First-principles data

When TaVRu in No. 107 is calculated with DFT-r2SCAN, the resistivity times mean free path along worst axis is 19.1 ×10⁻¹⁶ Ω m².
We ran r²SCAN+rVV10 shifted to the HSE06 gap on Cs2KI3 in No. 164 and found that its onset of direct absorption at 1 per μm is 4.96 eV, its theoretical onset above band gap is 0.03 eV, its onset of direct absorption at 10 per μm is 5.46 eV, its direct absorption at 589 nm is 0.00 per μm and its efficiency of an ideal solar cell 0.5 μm thick by direct absorption is 0.0 %.
When TlHgIrCl6 in No. 149 is calculated with r²SCAN+rVV10, the theoretical least direct gap with spin-orbit coupling is 1.74 eV.
We ran DFT-r2SCAN on CoNi2 in No. 11 and found that its plasma frequency is 6.72 eV, its rms Fermi velocity is 4.10 ×10⁵ m/s, its resistivity times mean free path is 6.21 ×10⁻¹⁶ Ω m², its lowest plasma frequency is 6.30 eV, its highest plasma frequency is 7.30 eV and its resistivity times mean free path along best axis is 4.81 ×10⁻¹⁶ Ω m².
We ran DFT-r2SCAN on Ba3IrC4 in No. 12 and found that its nearest neighbours (C–C) is 1.29 Å, its nearest neighbours (Ir–C) is 1.97 Å and its nearest neighbours (Ba–C) is 2.91 Å.
When Na3WH8 in No. 121 is calculated with r²SCAN shifted to the HSE06 gap, the refractive index at long wavelengths is 1.83, the electronic permittivity is 3.36, the refractive index at 589 nm is 1.91, the birefringence at long wavelengths is 0.026, the birefringence at 589 nm is 0.090 and the onset of direct absorption at 1 per μm is 2.74 eV.
When Nb4FeGa in No. 124 is calculated with DFT-r2SCAN, the resistivity times mean free path along worst axis is 26.8 ×10⁻¹⁶ Ω m².
We ran r²SCAN+rVV10 on Sr2ZnSbAs in No. 36 and found that its mean Bader basin volume (Sr) is 20.9 Å³, its mean Bader basin volume (Zn) is 18.5 Å³, its mean Bader basin volume (Sb) is 44.9 Å³ and its mean Bader basin volume (As) is 40.9 Å³.
We ran DFT-r2SCAN on TiRhPdGa in No. 119 and found that its volume is 14.4 Å³ per atom.
When La5Sc4In4 in No. 87 is calculated with DFT-r2SCAN, the mean Bader basin volume (La) is 30.3 Å³, the mean Bader basin volume (Sc) is 18.2 Å³ and the mean Bader basin volume (In) is 43.9 Å³.
When LaNbGa in P4/nmm is calculated with DFT-r2SCAN, the electrons per atom (filled shells, La 5d) is 2.1, the band centre from the Fermi level (filled shells, La 5d) is -1.47 eV, the electrons per atom (filled shells, La 4f) is 0.1, the band centre from the Fermi level (filled shells, La 4f) is -0.96 eV, the electrons per atom (filled shells, Nb 4d) is 4.2 and the band centre from the Fermi level (filled shells, Nb 4d) is -1.36 eV.
When Sc3Co2Ga4 in No. 12 is calculated with DFT-r2SCAN, the mean Bader basin volume (Sc) is 11.7 Å³, the mean Bader basin volume (Co) is 16.7 Å³ and the mean Bader basin volume (Ga) is 20.9 Å³.
When K2ZnSiSe4 in No. 70 is calculated with r²SCAN+rVV10, the band centre from the valence band top (filled shells, Se 4p) is -1.85 eV.
We ran DFT-r2SCAN on Sr2Zn5Ga in No. 63 and found that its states at the Fermi level is 0.56 per eV per atom.
When C15HClF10N2O2 in No. 36 is calculated with r²SCAN+rVV10, the field gradient Vzz (H) is 2.58 ×10²¹ V/m², the field gradient's asymmetry (H) is 0.02, the quadrupole coupling size (H) is 0.178 MHz, the highest NQR line (H) is 0.134 MHz, the field gradient Vzz (O) is -14.8 ×10²¹ V/m² and the field gradient's asymmetry (O) is 0.02.
When YCoIr2Ga4 in No. 166 is calculated with DFT-r2SCAN, the electrons per atom (filled shells, Y 4d) is 2.1, the band centre from the Fermi level (filled shells, Y 4d) is -2.40 eV, the electrons per atom (filled shells, Co 3d) is 7.9, the band centre from the Fermi level (filled shells, Co 3d) is -2.10 eV, the electrons per atom (filled shells, Ir 5d) is 8.1 and the band centre from the Fermi level (filled shells, Ir 5d) is -3.05 eV.
When perovskite NaMgF3 in No. 62 is calculated with DFT-r2SCAN, the distance to the next valence band is 0.00 eV.
We ran DFT-r2SCAN on Ca12Al14O33 in No. 82 and found that its elastic constant (C16) is -2.4 GPa.
We ran DFT-r2SCAN on Ta10Ga6B in No. 162 and found that its plasma frequency is 2.87 eV, its rms Fermi velocity is 3.12 ×10⁵ m/s, its resistivity times mean free path is 21.3 ×10⁻¹⁶ Ω m², its lowest plasma frequency is 2.09 eV, its highest plasma frequency is 3.99 eV and its resistivity times mean free path along best axis is 12.0 ×10⁻¹⁶ Ω m².
When LaAg2In in No. 194 is calculated with DFT-r2SCAN, the nearest neighbours (Ag–In) is 2.95 Å and the nearest neighbours (La–Ag) is 3.13 Å.
We ran DFT-r2SCAN on ScCoAl4 in Cmcm and found that its mean Bader charge (Sc) is 1.49 e, its mean Bader charge (Co) is -4.06 e and its mean Bader charge (Al) is 0.64 e.
We ran r²SCAN+U on Bi3MoO7 in No. 5 and found that its energy of formation is -1.58 eV per atom.
We ran DFT-r2SCAN on La3ZnGa3Ge2 in No. 189 and found that its field gradient Vzz (La) is 8.01 ×10²¹ V/m², its field gradient's asymmetry (La) is 0.33, its quadrupole coupling size (La) is 39.9 MHz, its highest NQR line (La) is 8.46 MHz, its field gradient Vzz (Zn) is -1.99 ×10²¹ V/m² and its field gradient's asymmetry (Zn) is 0.00.
When Cs3TlBi2 in Ibam is calculated with r²SCAN+rVV10, the volume is 49.0 Å³ per atom.
We ran r²SCAN+U on Bi2NiGaO6 in R3 and found that its gap slope with pressure is -14.4 meV/GPa, its theoretical gap slope with log volume is 1.75 eV, its theoretical least direct gap slope with log volume is 0.49 eV, its log moment slope with log volume is 0.23 and its hydrostatic bulk modulus is 122 GPa.
We ran DFT-r2SCAN on UIrSi in No. 62 and found that its resistivity times mean free path along worst axis is 114 ×10⁻¹⁶ Ω m².
We ran r²SCAN+rVV10 on C18H10CrN2O6 in No. 2 and found that its nearest neighbours (H–C) is 1.08 Å, its nearest neighbours (C–O) is 1.15 Å, its nearest neighbours (C–C) is 1.35 Å, its nearest neighbours (N–C) is 1.37 Å and its nearest neighbours (Cr–C) is 1.85 Å.
When K2Ni2NpSe4 in No. 12 is calculated with DFT-HSE06, the theoretical gap of one spin is 2.65 eV.
When V2WBr12 in No. 12 is calculated with r²SCAN+U+rVV10, the other spins edge below the valence band top is 0.35 eV and the other spins edge above the conduction band bottom is 0.05 eV.
When NbIr2Zn in I4/mmm is calculated with DFT-r2SCAN, the electrons per atom (filled shells, Nb 4d) is 4.2, the band centre from the Fermi level (filled shells, Nb 4d) is -3.54 eV, the electrons per atom (filled shells, Ir 5d) is 8.1, the band centre from the Fermi level (filled shells, Ir 5d) is -3.20 eV, the electrons per atom (filled shells, Zn 3d) is 9.9 and the band centre from the Fermi level (filled shells, Zn 3d) is -7.51 eV.
We ran DFT-r2SCAN on Pt6In2BP in No. 107 (remark: metallic, and in good metals electrons carry most of the heat) and found that its bulk over shear modulus is 3.16, its longitudinal sound speed is 3.67 km/s, its transverse sound speed is 1.73 km/s, its mean sound speed is 1.95 km/s, its Debye temperature is 225 K and its minimum lattice thermal conductivity is 0.60 W/(m K).
We ran r²SCAN+rVV10 on La3NBr6 in Pbca and found that its distance to the next valence band is 0.00 eV.